When F on C's site next to interstitial F in 4H-SiC (P63mc) (4H polytype, charge +2, on the C site with 4 Si at 1.89 Å, atom: F with 2 Si at 1.76 to 1.77 Å and 1 F at 2.03 Å, part of the defect) is calculated with PBEsol ΔSCF on r2SCAN geometries (remark: such values missed their lab check, which had only other elements), the core-level F 1s binding-energy shift (relative to F on C's site at charge +1) is 0.68 eV.

When H_i near the a-Al2O3/a-In3GaZn2O8 interface (3.2 Å into the amorphous Al2O3 from interface 1, bonded to 1 O at charge +1, bonded to 3 Al at charge -1) is calculated with TASK (remark: one site in one model; the same calculation in HSE06 missed its lab check), the effective correlation energy U (charge 0) is -3.31 eV.

When (dimethylamino)trimethylsilane adsorbed on alpha-cristobalite SiO2(101) with 4.9 surface NH2 sites/nm² (1.63 nm² cell) is calculated with transition-state theory on rev-vdW-DF2//r2SCAN+rVV10 (remark: not checked against measurements; the slab has a lower form; the surface is metastable, as it has a lower form), the Arrhenius activation energy of molecular desorption (250 °C) is 0.49 eV, the log10 of the rate constant of molecular desorption in s⁻¹ (150 °C) is 11.2, the log10 of the rate constant of molecular desorption in s⁻¹ (250 °C) is 12.3 and the log10 of the rate constant of molecular desorption in s⁻¹ (350 °C) is 13.1.

When the reaction OH* + H2 → H* + H2O on OH-terminated disordered RuO2 layer on Ru(0001) at 3.8 OH/nm², modelling native ruthenium oxide (1.57 nm² cell) is calculated with r2SCAN+rVV10 (remark: this method missed its lab check on barriers; one patch of a glass that a learned potential made), the activation barrier (from the adsorbed state) is 0.54 eV and the transition-state energy (relative to the separated reactants) is 0.27 eV.

We ran harmonic transition-state theory on RPBE//rev-vdW-DF2 on scission of surface-bound Al(CH3)3I into surface-bound Al(CH3)2I and CH3 on the Al/Sc termination of Al3Sc(111) (remark: no saddle, as the path falls straight to the products) and found that its log10 of the backward rate constant in s⁻¹ (300 °C, per site at unit coverages) is 6.5.

We ran r2SCAN meta-GGA on wurtzite-type Al0.75Sc0.25N with lanthanum substituted on 16.7% of the cation sites ((0001) film at +2% biaxial strain, one quasi-random Al28Sc12La8N48 cell, single domain) (remark: the same calculation in r2SCAN+rVV10 missed its lab check) and found that its piezoelectric constant d33,f of a clamped film (along its normal) is 13.20 pm/V.

We ran PW6B95-D3(BJ)//ωB97X-D3(BJ) on the pre-reaction complex of the gas-phase insertion SiH3N(CH3)2 + SiF2 → CH3N(CH3)SiH2SiHF2 (singlet) (remark: not checked against measurements) and found that its enthalpy at 298 K relative to the separated reactants is -69.4 kJ/mol.

We ran DFT (PBEsol) on the ruthenium impurity atom on the (111) facet of Cu (No. 225) (unreconstructed, with the A step (close-packed, with a square microfacet), on the vicinal (557) surface with terraces 12.4 Å wide, one Ru per 7.6 Å of step, with Ru as an adatom on the terrace, in an fcc hollow) and found that its height above the unrelaxed terrace is 1.76 Å and its shortest Ru-Cu distance is 2.38 Å.